Calculated properties

[DFT-HSE06] rhombohedral Ca2LaNbO6 in #146, hafnium incorporated on the niobium sublattice (Hf_Nb), 1 in 4: total spin magnetic moment of the cell = 1 μ_B, maximum site-projected spin moment = 0.258 μ_B
[DFT-r2SCAN] Pt2BiTe3 in P-3m1: cell length a = 8.173 Å, lattice parameter c = 5.402 Å
[vdW-DF-C09] monoclinic InGa4AsSb4 in #8, neutral arsenic antisite on the gallium site (As_Ga) (site 4 of 4), 30-atom cell, from the pure elements (remark: doubtful: it includes the strain energy of another functional's geometry): formation energy E_f = 1.35 eV
[DFT-r2SCAN] monoclinic W3Si5C8 in #8, neutral tungsten-site vacancy (V_W) (site 3 of 3), 32-atom cell, from the pure elements: formation energy E_f = 1.08 eV
[DFT-PBEsol] Sr2ScSbO6, (010) slab, about 11 Å thick: electron affinity (EA) = 3.80 eV
[DFT-HSE06] monoclinic La3Ni7Cu2 in #12, (100) facet, 4.1 Å film (remark: doubtful): vacuum work function = 3.31 eV
[r2SCAN+D3(BJ)+SOC] HfZr2TiN4 in P4mm, W substituting for Zr (site 1 of 2), 1 in 8: N(E) within ~0.4 eV of E_F = 0.361 states/eV per atom
[DFT (LDA)] TiFePt2, (100) slab, about 8 Å thick ({110} on the underlying tetragonal axes), with Ni for the outermost Fe (remark: doubtful): N(E) within ~0.2 eV of E_F = 0.975 states/eV per atom, DOS spin polarization near E_F = -37.63 %, maximum site-projected spin moment = 2.173 μ_B
[DFT-PBEsol] hexagonal Co12HfTiSi8 in #187: reflectivity at 589 nm = 50.22 %, real refractive index (589 nm) = 3.179, optical constant k at λ = 589 nm = 2.842, real refractive index (193 nm) = 2.076, optical constant k at λ = 193 nm = 2.322
[DFT-r2SCAN] cubic MnTiF6 in #225: maximum site-projected spin moment = 4.404 μ_B
[DFT-HSE06] trigonal Pb2CdSe3 in #164, (10-10) facet, 14.6 Å film: theoretical lowest direct band-gap energy E_dir = 1.475 eV
[DFT-r2SCAN] tetragonal Sc5FeZn4 in #123, (110) facet, 9.1 Å film (remark: doubtful): γ_surf = 1.32 J/m^2
[DFT-PBEsol] monoclinic W2SiN in #3: compression modulus = 278 GPa
[HISS+SOC] tetragonal BaSrW2O8 in #119, (100) facet, 11.8 Å film: theoretical lowest direct band-gap energy E_dir = 6.957 eV
[DFT-HSE06] Y4CoAg in C2/c, (010) surface, 12.1 Å film: theoretical band gap = 0.00 eV
[DFT-r2SCAN] CsLi2BaBr5 in P4/mmm, Se substituting for Br (6-fold site), 1 in 20: total spin magnetic moment of the cell = 1 μ_B, maximum site-projected spin moment = 0.569 μ_B